DFT results

[LAK] Ag2HgBr2I2 in P1, +0.75% biaxial strain in the (010) plane: computed Eg = 1.66 eV
[r²SCAN] OPtTi₂Zr in I4/mcm: ρ = 9.013 g/cm³, average nearest-neighbor distance = 2.245 Å, lattice parameter a = 5.637 Å, cell length c = 9.232 Å, ⟨dNN⟩ (Pt site, 8-fold coordination) = 2.777 Å
[PBEsol] K₃Na₄RbS₄ in I4mm, +1.8% shear deformation between [100] and [001] (remark: without LO-TO splitting): ω_max(Γ) = 240 cm^-1
[WC] CdPt₆Rh₃Zn₂ in C2/m: electronic DOS in a window of about ±0.4 eV centered on the Fermi energy = 0.786 states/eV per atom